## TiVO₄ (C2/m), for T = 300 K
r2SCAN+U results
lattice thermal conductivity (a): 9.1 W/(m K)
lattice thermal conductivity (b): 11 W/(m K)
lattice thermal conductivity (c): 7.0 W/(m K)

## NiCo₅O₁₂ (P1̄)
r2SCAN+U+rVV10 results
rms displacement along one axis at 0 K (Ni): 0.034 Å
rms displacement along one axis at 0 K (Co): 0.035 Å
rms displacement along one axis at 0 K (O): 0.050 Å

## Ag₃VS₄ (P4̄3m)
r2SCAN and r2SCAN+rVV10 results
electronic permittivity: 5.48
ionic permittivity: 0.47
refractive index: 2.34
birefringence: 0.000
reflectance below the gap: 0.161
electronic polarisability: 29.7 Å³ per formula unit

## BaAs2F8 (C2/m), electrons
r2SCAN+SOC results
Seebeck coefficient at 900 K (doping 1e+18 per cm³): -755 μV/K
Seebeck coefficient at 900 K (doping 1e+19 per cm³): -556 μV/K
Seebeck coefficient at 900 K (doping 1e+20 per cm³): -358 μV/K
Seebeck coefficient at 900 K (doping 1e+21 per cm³): -163 μV/K

## CaIn2 (P63/mmc), holes
r2SCAN+SOC results
remark: The undoped crystal's own electrons and holes change the coefficient by 10 μV/K or more up to 10²⁰ per cm³ at 300 K, up to 10²¹ at 600 K and up to 10²¹ at 900 K, and the second set's often at heavier doping and lower temperature too. Those values, of which some even have their sign reversed, hang on the overlap, and on giving electrons and holes the same relaxation time. r2SCAN can close a real gap. HSE06 gives these bands no gap
Seebeck coefficient at 300 K (doping 1e+18 per cm³): -14 μV/K
Seebeck coefficient at 300 K (doping 1e+19 per cm³): -14 μV/K
Seebeck coefficient at 300 K (doping 1e+20 per cm³): -12 μV/K
Seebeck coefficient at 300 K (doping 1e+21 per cm³): 13 μV/K

## Sr3CaS4 (Cmmm), at 600 K
r2SCAN+rVV10 results
frequency below which heat is carried in 100 nm grains (50%): 78 cm-1
frequency below which heat is carried in 100 nm grains (90%): 155 cm-1

## SnGe₂As₃ (C2/m)
r2SCAN+rVV10 results
rms displacement along one axis at 0 K (Sn): 0.040 Å
rms displacement along one axis at 0 K (Ge): 0.043 Å
rms displacement along one axis at 0 K (As): 0.044 Å

## Ag₂FeAlO₄ (P3̄m1)
r2SCAN+U results
mean phonon frequency (Ag): 129 cm-1
mean phonon frequency (Fe): 254 cm-1
mean phonon frequency (Al): 386 cm-1
mean phonon frequency (O): 465 cm-1